ZnHg₃Cd₂S₆ (Cm)
functional: Stillinger-Weber (force field)
arithmetic mean of the Voigt and Reuss shear moduli: 28.55 GPa
E_Hill: 74.86 GPa
isotropic Poisson ratio (VRH): 0.311
speed of sound (longitudinal, polycrystalline): 4.089 km s⁻¹
polycrystalline shear wave velocity: 2.141 km s⁻¹
θ_D^el: 246.9 K

PbRhZrLi (F4̄3m)
functional: rVV10
arithmetic mean of the Voigt and Reuss shear moduli: 47.47 GPa
E_Hill: 124.5 GPa
second-order elastic constant C11: 149.7 GPa
second-order elastic constant C12: 89.68 GPa
second-order elastic constant C44: 64.52 GPa

Zn₃HgS₃Te (P3m1)
functional: PET-MAD-S 1.6+D3(BJ) (machine-learned potential)
arithmetic mean of the Voigt and Reuss shear moduli: 23.07 GPa
E_Hill: 61.71 GPa
second-order elastic constant C11: 91.97 GPa
second-order elastic constant C12: 48.05 GPa
second-order elastic constant C13: 42.59 GPa
second-order elastic constant C33: 121.8 GPa

Hf3V4N7 (C2/m), on the lattice of Hf3Nb4N7
functional: MACE-MPA-0 (machine-learned potential)
arithmetic mean of the Voigt and Reuss shear moduli: 61.65 GPa
E_Hill: 160.8 GPa
isotropic Poisson ratio (VRH): 0.304
speed of sound (longitudinal, polycrystalline): 5.020 km s⁻¹
polycrystalline shear wave velocity: 2.663 km s⁻¹
θ_D^el: 393.4 K

Ni₂PdMoGe₂ (P4mm)
functional: MACE-MPA-0 (machine-learned potential)
arithmetic mean of the Voigt and Reuss shear moduli: 39.79 GPa
E_Hill: 110.5 GPa
second-order elastic constant C11: 196.7 GPa
second-order elastic constant C12: 186.3 GPa
second-order elastic constant C13: 125.7 GPa
second-order elastic constant C33: 228.6 GPa

Cr3In (Pm-3n)
functional: SevenNet-0 (machine-learned potential)
remark: doubtful: the cell is unstable against strain in DFT
arithmetic mean of the Voigt and Reuss shear moduli: 36.42 GPa
E_Hill: 102.5 GPa
second-order elastic constant C11: 244.0 GPa
second-order elastic constant C12: 152.6 GPa
second-order elastic constant C44: 31.27 GPa
isotropic Poisson ratio (VRH): 0.407

Sc8HfP6 (R-3), at 1.5 GPa
functional: PET-OMAD-S (machine-learned potential)
arithmetic mean of the Voigt and Reuss shear moduli: 32.72 GPa
E_Hill: 81.95 GPa
second-order elastic constant C11: 137.3 GPa
second-order elastic constant C12: 59.07 GPa
second-order elastic constant C13: 47.68 GPa
second-order elastic constant C33: 41.67 GPa

Ba2Al2O5 (P4/mmm)
functional: PBEsol
arithmetic mean of the Voigt and Reuss shear moduli: 77.36 GPa
E_Hill: 195.6 GPa
second-order elastic constant C11: 207.3 GPa
second-order elastic constant C12: 150.4 GPa
second-order elastic constant C13: 70.14 GPa